First-principles data

DFT-r2SCAN predicts that Zn substituting for Ga (site 2 of 3) in Y2Pt3PdGa4 (space group C222) (1 in 12) has a density of states within about 0.4 eV of the Fermi energy of 0.510 states/eV per atom.

DFT-PBEsol gives a Vac$_\text{Pt}^{0}$ center (next to 3 Ni, 5 Pd and 4 Pt) in Pt$_4$Pd$_3$Ni (space group #12) (periodic cell with 32 atoms) a density of states within about 0.4 eV of the Fermi energy of 1.505 states/eV per atom, a spin polarization ratio near the Fermi energy of -17.46 %, a total magnetic moment per cell of 7.254 μB and a largest single-site spin moment (m$_{max}$) of 0.826 μB.

DFT-r2SCAN gives a N$_\text{H}$ center (1-fold site) in Ca$_4$Rh$_3$H$_{12}$ (space group #229) (1-in-24 replacement) (remark: doubtful) a density of states within about 0.4 eV of the Fermi energy of 0.088 states/eV per atom.

revTPSS predicts that a Zr$_\text{Au}$ center in A15 Nb$_3$Au (Zr doping level: 25%) has a density of states within about 0.4 eV of the Fermi energy of 1.077 states/eV per atom.

DFT-HSE06 predicts that NbNi$_2$Si$_2$ (space group #139) has a density of states within about 0.4 eV of the Fermi energy of 0.336 states/eV per atom.

DFT-r2SCAN gives YPt$_5$As (space group #123) a density of states within about 0.4 eV of the Fermi energy of 0.251 states/eV per atom.

DFT-r2SCAN gives a Ga$_\text{Sn}$ center in SnInO$_4$ (space group #119) (1-in-5 replacement) a density of states within about 0.4 eV of the Fermi energy of 1.044 states/eV per atom.

DFT-r2SCAN predicts that a neutral Sr-on-Ba antisite in Ba3SrAu4 (space group Im-3m) (32-atom cell) has a density of states within about 0.4 eV of the Fermi energy of 0.716 states/eV per atom.